Calculated properties

When Sn₂Ge (space group P4₂/ncm) (temperature: 300) is calculated with Boltzmann equation in PET-MAD, on a structure that the potential relaxed and DFT didn't, the average κ_L at 300 K (MLIP, BTE) is 11.75 W/m-K, the κ_ph at 300 K along the most thermally conductive direction, from the BTE using a machine learning potential (MLP) is 12.53 W/m-K, the phonon thermal conductivity κ_ph in the direction where it is lowest, from the Boltzmann equation with an ML potential at 300 K is 10.18 W/m-K, the highest-to-lowest directional ratio of lattice thermal conductivity κ_l at 300 K obtained by solving the BTE with a machine learning potential (MLP) is 1.23, the direction-averaged LTC in the isotopically pure limit at 300 K (MLP-based phonon BTE) is 12.15 W/m-K and the MLIP-BTE average phonon linewidth normalized by frequency at 300 K is 0.83 %.

When AgGaTeS (space group Pna2₁) (temperature: 300) is calculated with Boltzmann equation in r2SCAN, the average lattice thermal conductivity at 300 K from the Boltzmann transport equation with r2SCAN is 1.00 W/m-K, the κ_lat along the lowest-conductivity axis (T = 300 K, BTE, r²SCAN) is 0.85 W/m-K, the ratio of κ_L in the most conductive direction to that in the least conductive at 300 K (Boltzmann transport, r²SCAN) is 1.43, the average phonon broadening relative to mode frequency at 300 K from the BTE with the r2SCAN functional is 4.22 % and the r2SCAN BTE coherent share of κ_lat at 300 K is 10.56 %.

When ternary skutterudite Ge₃Ir₂Se₃ is calculated with r2SCAN with the gap of HSE06, with independent particles, the Im(ñ) of the film at 365 nm is 1.71 and the n_film(365 nm) is 4.62.

When SmPd₅Ag₄ (space group Cmmm) (pair: Ag Pd) is calculated with a learned potential, the energy cost of the most favorable two-atom site exchange from a machine learning interatomic potential, in cells relaxed by that potential and not by DFT is 0.14 eV and the ΔE of the lowest-energy other atomic arrangement vs. the reference crystal by machine-learning force field (minimal cells, or any cell if clearly more stable than the reference, MLFF-relaxed and not DFT-relaxed) is 12 meV atom⁻¹.